First-principles data

At the r²SCAN+rVV10 level, calcium indium sulfide (CaIn$_2$S$_4$) [Pnma] shows an enthalpy of formation of -1.26 eV atom⁻¹.

At the r²SCAN+rVV10 level, Cs1 Se3 Te1 [P2$_1$/c] shows an enthalpy of formation of -0.57 eV atom⁻¹.

According to r²SCAN+U, F48 Gd7 V8 Y1 [Fm-3m] has an enthalpy of formation of -3.75 eV atom⁻¹.

According to HSE06 hybrid DFT, ordered Cd$_{0.125}$Zn$_{0.875}$Se [F-43m] has an enthalpy of formation of -0.85 eV atom⁻¹.

According to PBE0, strontium zinc oxide (SrZnO$_2$) [Pnma] has an enthalpy of formation of -2.17 eV atom⁻¹.

At the r2SCAN meta-GGA level, Mn3Pd4 [I4/mmm] shows an enthalpy of formation of -0.50 eV atom⁻¹.

At the r2SCAN meta-GGA level, O4 Sn1 Ti1 [P-42$_1$m] shows an enthalpy of formation of -2.55 eV atom⁻¹.

According to r2SCAN meta-GGA, Al4 Fe1 Rh3 [P4/mmm] has an enthalpy of formation of -0.92 eV atom⁻¹.

According to r2SCAN meta-GGA, Na2ZnGeO4 [Pc] has an enthalpy of formation of -1.89 eV atom⁻¹.

At the r2SCAN meta-GGA level, Al5 La1 Ni2 [Immm] shows an enthalpy of formation of -0.64 eV atom⁻¹.

According to r²SCAN+D4, O6 Sb2 U1 [C2/m] has an enthalpy of formation of -2.28 eV atom⁻¹.

According to r²SCAN+rVV10, K3 Se4 V1 [I-42m] has an enthalpy of formation of -1.08 eV atom⁻¹.

At the HSE06 hybrid DFT level, F1 Ga1 O1 [Cmmm] shows an enthalpy of formation of -2.26 eV atom⁻¹.

According to rev-vdW-DF2, Ge3TeS2 [P3m1] has an enthalpy of formation of -0.20 eV atom⁻¹.

According to r²SCANh, Bi3 Lu1 O36 Ta12 [Cm] has an enthalpy of formation of -2.91 eV atom⁻¹.

At the r2SCAN meta-GGA level, Al3 Ca1 Pt2 [C2/m] shows an enthalpy of formation of -1.00 eV atom⁻¹.

According to r²SCAN+rVV10, Bi3 Ge1 S6 [R-3] has an enthalpy of formation of -0.33 eV atom⁻¹.

According to r²SCAN+U+rVV10, ZnMn2O6 [P-31m] has an enthalpy of formation of -1.46 eV atom⁻¹.

At the r2SCAN meta-GGA level, Na2MgSn [P63/mmc] shows an enthalpy of formation of -0.28 eV atom⁻¹.

According to r2SCAN meta-GGA, Pb15Zr16OsO48 [P1] has an enthalpy of formation of -2.66 eV atom⁻¹.

At the r2SCAN meta-GGA level, As1 Ge1 La1 Ni2 [P4/nmm] shows an enthalpy of formation of -0.85 eV atom⁻¹.

According to r²SCANh, monoclinic palladium diselenide has an enthalpy of formation of -0.35 eV atom⁻¹.

At the r2SCAN meta-GGA level, bismuth dioxide (BiO$_2$) [C2/c] shows an enthalpy of formation of -1.10 eV atom⁻¹.

At the HSE06 hybrid DFT level, C3 Hf4 Pd1 [R-3m] shows an enthalpy of formation of -0.94 eV atom⁻¹.